DFT results

Compound  Space group  System  Method  Surface formation energy [J m⁻²]
HfPd2  I4/mmm  (103) surface  r²SCAN  1.90